Y3Mg9Rh2 in Immm by r²SCAN → volume 22.6 Å³/atom
NiRhIr4 in P4/mmm by r²SCAN → volume 13.5 Å³/atom
La2IrZn7 in P-4m2 by r²SCAN → volume 19.1 Å³/atom
Y6NiTe2 in P-62m by r²SCAN+rVV10 → volume 26.4 Å³/atom
C16H12Br2N4Zn in P-1 by r²SCAN+rVV10 → volume 11.4 Å³/atom
BaAgS2 in P4/mmm by r²SCAN+rVV10 → volume 25.7 Å³/atom
Hf3NiPd3As4 in Pm by r²SCAN → volume 17.5 Å³/atom
RbK4AuP2 in P63/mmc by r²SCAN+rVV10 → volume 32.3 Å³/atom
Ti2TaNb8 in C2/m by r²SCAN → volume 17.8 Å³/atom
Tl2SeOF4 in Cmcm by r²SCAN+rVV10 → volume 17.5 Å³/atom
Li2SeBr6 in P-31m by r²SCAN+rVV10 → volume 26.0 Å³/atom
Y3ZnIn2 in P4/mmm by r²SCAN → volume 25.1 Å³/atom
Ta4Mo3Fe in Pmmm by r²SCAN → volume 16.1 Å³/atom
BaRhPuS3 in Cmcm by r²SCAN → volume 23.1 Å³/atom
Hf2Fe3Ga4 in Fmmm by r²SCAN → volume 14.9 Å³/atom
HfCrFe in Imma by r²SCAN → volume 15.0 Å³/atom
CsSeF6 in R-3m by r²SCAN → volume 18.2 Å³/atom
MnRhTe4 in P2/m by r²SCAN+rVV10 → volume 25.2 Å³/atom
KNaSeO4 in I-4 by r²SCAN → volume 20.4 Å³/atom
Ca3Rh2(SeO3)6 in R-3c by r²SCAN → volume 14.1 Å³/atom
Ni2Zn13 in P-1 by r²SCAN → volume 13.7 Å³/atom
PdAgAu2 in P4/mmm by r²SCAN → volume 16.7 Å³/atom
Zr3IrAl3Si2 in P-62m by r²SCAN → volume 16.9 Å³/atom
Ba5Mg2In in Pbam by r²SCAN → volume 46.1 Å³/atom
In4SnSe8 in R3m by r²SCAN+rVV10 → volume 26.9 Å³/atom
Li2ZnS2 in P3m1 by r²SCAN → volume 16.5 Å³/atom
TiRuSn in Pnma by r²SCAN → volume 16.7 Å³/atom
(SCl3)(AsF6) in P212121 by r²SCAN+rVV10 → volume 17.5 Å³/atom
Cu3Al in P4/mmm by r²SCAN → volume 12.1 Å³/atom
ordered Hf0.5Ti2.5In in I4/mmm by r²SCAN → volume 18.9 Å³/atom
La2Rh3Si5 in Ibam by r²SCAN → volume 17.5 Å³/atom
Rb2SmTmO4 in P2/m by r²SCAN → volume 17.3 Å³/atom